Task: estimate the r²SCAN+D3(BJ)+SOC result for the Zr₃NbGa₂C₂ (11-20) surface [P3m1] (6.5 Å film).
Answer: density of electronic states g(E) within roughly 0.2 eV on either side of the Fermi level 0.587 states/eV per atom

Task: estimate the vdW-DF3-opt2 result for the RhAuSn₂ (10-10) surface [P-3m1] (10.8 Å film).
Answer: density of electronic states g(E) within roughly 0.2 eV on either side of the Fermi level 0.501 states/eV per atom

Task: estimate the DFT (r2SCAN) result for the Sc₄PdNi₃ (10-10) surface [R-3m] (5.2 Å film).
Answer: density of electronic states g(E) within roughly 0.2 eV on either side of the Fermi level 0.698 states/eV per atom

Task: estimate the rev-vdW-DF2 result for the (10-10) surface of Mg2Si [P-62m] (12.2 Å film).
Answer: density of electronic states g(E) within roughly 0.2 eV on either side of the Fermi level 0.262 states/eV per atom

Task: estimate the DFT (PBEsol) result for a (11-20) thin film of BaSrF₂ (about 9 Å thick (on the ordered crystal's own axes), with Mg for the outermost Ba).
Answer: density of electronic states g(E) within roughly 0.2 eV on either side of the Fermi level 0.403 states/eV per atom

Task: estimate the DFT (r2SCAN) result for ScAgAs₂ [P4/nmm].
Answer: density of electronic states g(E) within roughly 0.2 eV on either side of the Fermi level 0.285 states/eV per atom

Task: estimate the DFT (PBEsol) result for the TaMo₃CN (100) surface [Imm2] (6.4 Å film).
Answer: density of electronic states g(E) within roughly 0.2 eV on either side of the Fermi level 0.666 states/eV per atom

Q: What does DFT (PBEsol) give for Sc₃FeC₄ [Immm]?
A: The density of electronic states g(E) within roughly 0.2 eV on either side of the Fermi level is 0.372 states/eV per atom, the spin polarisation in the vicinity of the Fermi level is -7.76 % and the largest local spin magnetic moment μ_spin is 0.630 μ_B.

Q: What does DFT-LDA give for the MnP-type IrSi (010) surface [Pnma] (9.7 Å film)?
A: The density of electronic states g(E) within roughly 0.2 eV on either side of the Fermi level is 0.525 states/eV per atom.

Q: What does EV93 give for the Zr₃GeO (100) surface [Cmcm] (5.3 Å film)?
A: The density of electronic states g(E) within roughly 0.2 eV on either side of the Fermi level is 0.609 states/eV per atom.

Task: estimate the DFT (r2SCAN) result for a free-standing 2D crystal of Ti₂PS₂ [R-3m] (1 layer).
Answer: density of electronic states g(E) within roughly 0.2 eV on either side of the Fermi level 0.465 states/eV per atom

Q: What does r²SCAN+SOC give for the Ta₂VC₂ (11-20) surface [R-3m] (4.6 Å film)?
A: The density of electronic states g(E) within roughly 0.2 eV on either side of the Fermi level is 0.720 states/eV per atom.